Simulation summary

## B2CaIrO6 [R-3], for T = 600 K
r2SCAN results
median free path (heat carriers): 20 nm
median speed (heat carriers): 3.2 km/s
median lifetime (heat carriers): 5.1 ps

## Ca2MoO6Ta [P2_1/c], for T = 600 K
r²SCAN+U results
median free path (heat carriers): 19 nm
median speed (heat carriers): 3.3 km/s
median lifetime (heat carriers): 4.7 ps

## F6Mn3S2Si [C2], for T = 300 K
r²SCAN+U results
median free path (heat carriers): 4.6 nm
median speed (heat carriers): 2.3 km/s
median lifetime (heat carriers): 2.3 ps

## Eu3GaO6 [Cmc2_1], for T = 600 K
r2SCAN results
median free path (heat carriers): 32 nm
median speed (heat carriers): 2.7 km/s
median lifetime (heat carriers): 8.9 ps

## Al2CrInS6 [C2/c], for T = 300 K
r2SCAN results
median free path (heat carriers): 100 nm
median speed (heat carriers): 3.2 km/s
median lifetime (heat carriers): 31 ps

## BiCo3MgO8 [R-3m], for T = 300 K
r²SCAN+U results
median free path (heat carriers): 63 nm
median speed (heat carriers): 3.4 km/s
median lifetime (heat carriers): 22 ps

## pyrite-type CdSe2, for T = 300 K
r²SCAN+rVV10 results
median free path (heat carriers): 26 nm
median speed (heat carriers): 1.8 km/s
median lifetime (heat carriers): 14 ps

## NiO4SnZn [Imma], for T = 300 K
r²SCAN+U results
median free path (heat carriers): 220 nm
median speed (heat carriers): 3.4 km/s
median lifetime (heat carriers): 50 ps

## Li4MoO5 [P-1], for T = 300 K
r2SCAN results
median free path (heat carriers): 11 nm
median speed (heat carriers): 4.3 km/s
median lifetime (heat carriers): 2.5 ps

## H2HfTe [R3m], for T = 300 K
r2SCAN results
median free path (heat carriers): 28 nm
median speed (heat carriers): 2.3 km/s
median lifetime (heat carriers): 9.9 ps

## La2O6RhSc [P2_1/c], for T = 600 K
r2SCAN results
median free path (heat carriers): 27 nm
median speed (heat carriers): 3.1 km/s
median lifetime (heat carriers): 7.6 ps

## Aurivillius-phase Bi2O9SrTa2 [Cmc2_1], for T = 300 K
r2SCAN results
median free path (heat carriers): 1.6 nm
median speed (heat carriers): 1.9 km/s
median lifetime (heat carriers): 1.1 ps